1. free-standing (100) slab of tetragonal (P42/nmc) HfO2 with 8 cation layers, indices for (a, b, c) = (3.6, 3.6, 5.2) Å, substitutional NH on O sites, 3 per 37 Å² on each side: PBEsol on r2SCAN+rVV10 geometries (remark: not checked against measurements; it may have no barrier to the lower form; only metastable) surface energy γ (mean of both faces, relative to the crystal and free NH3 and H2O at 0 K) 2.60 J m⁻², ΔE vs. bulk m-phase (P21/c) and free NH3 and H2O at 0 K 880.7 meV per cation
2. unsupported 4-cation-layer Hf0.5Zr0.5O2 (211) slab cleaved from the antipolar Pbca phase, Miller indices referred to a 10.0 × 5.2 × 5.1 Å cell, alternating Hf and Zr planes, clean surface: r2SCAN+rVV10 (remark: not checked against measurements) surface energy γ (mean of both faces) 1.56 J m⁻², E − E(bulk monoclinic P21/c) 569.7 meV per cation, energy of the parent bulk crystal relative to the bulk monoclinic (P21/c) phase 21.6 meV per cation, magnitude of the vacuum-level step across the film 0.03 eV
3. vacuum-separated ZrO2 (110) slab containing 8 cation layers and constructed from the monoclinic structure (space group P21/c), 1 O replaced by 2 F apiece on each surface per 39 Å² cell: LDA on r2SCAN+rVV10 geometries (remark: not checked against measurements) surface energy γ (mean of both faces, relative to the crystal and free HF and H2O at 0 K) 0.43 J m⁻², ΔE vs. bulk m-phase (P21/c) and free HF and H2O at 0 K 129.5 meV per cation, reaction energy ΔEr of the pristine film with HF, releasing H2O, per O replaced by 2 F (negative if favourable) -2.724 eV, magnitude of the vacuum-level step across the film 0.00 eV